First-principles data

Crystal  Space group  Case  Functional  Remark  Result
AuIn2  Pnma, No. 62  +2% biaxial strain in the (010) plane  GGA-PBEsol  -  mean in-plane stress, positive in tension 1.312 GPa
Li5AgO4  C2/m, No. 12  -  SevenNet-l3i5 (machine-learned potential)  -  shear modulus (Hill average) 36.50 GPa; Young's modulus (Hill average) 93.15 GPa; Poisson's ratio (Hill average) 0.276; longitudinal speed of sound in a polycrystal 6.053 km/s; transverse speed of sound in a polycrystal 3.366 km/s; elastic Debye temperature 507.3 K
Ba2MnSO6  P4/mmm, No. 123  -  GGA-PBEsol  not the ground state; without LO-TO splitting  highest zone-center phonon 466 cm⁻¹
CuAgAl2S3Te  Pm, No. 6  -  PBEsol+D3  doubtful: it includes the strain energy of another functional's geometry  formation energy -0.6 eV per atom
VPd2Cu  Fmmm, No. 69  -  r²SCAN  -  density of states within about 0.4 eV of the Fermi level 0.678 states/eV per atom; largest spin moment on one atom 1.827 μB
Pd2NiIn4  R-3m, No. 166  -  SevenNet-l3i5 (machine-learned potential)  -  elastic constant C44 28.84 GPa; Poisson's ratio (Hill average) 0.426; longitudinal speed of sound in a polycrystal 3.460 km/s; transverse speed of sound in a polycrystal 1.242 km/s; elastic Debye temperature 152.8 K
Cd4In2AsPN8  Pm  -  HSE  -  mean distance from the Cd site to its 4 nearest neighbours 2.254 Å
Al7PSb6  I-4m2, No. 119  -  GGA-PBEsol  -  hole mass (harmonic mean over directions) 0.190 m_e; shear modulus (Hill average) 30.20 GPa; Young's modulus (Hill average) 77.05 GPa; elastic constant C11 103.8 GPa; elastic constant C12 25.71 GPa